First-principles data

bare TiN(100) surface versus an amorphous SiO$_2$ surface with 4.1 OH per nm², initial uptake of tricarbonyl(trimethylenemethane)ruthenium after the inhibitor CF3COOH (100 Pa; a full layer wherever it stays), precursor at 10 Pa by transition-state theory on rev-vdW-DF2//r2SCAN+rVV10 (no better than guessing on published processes) (remark: this method missed its lab check on sticking probabilities; first steps on ideal surfaces, not a film's selectivity; one patch of a glass that a learned potential made; the reference surface relaxed to a lower form; the slab has a lower form; this approach missed its lab check on selectivity; uptake on TiN(100) may be too low) -> log10 of the uptake rate on TiN(100) over that on SiO$_2$ at 150 °C -68.8